A neutral F vacancy in SrRhF6 (R-3m) (24-atom cell, from the pure elements) was studied in SevenNet-l3i5 (machine-learned potential), where its defect formation energy equals 2.5 eV. V<sub>W</sub><sup>×</sup> (site 1 of 2) in Nb<sub>2</sub>W<sub>2</sub>MoC<sub>5</sub> (P3m1, trigonal) (40-atom supercell, elemental reference states) was studied in r²SCAN, where its defect formation energy equals 5.9 eV.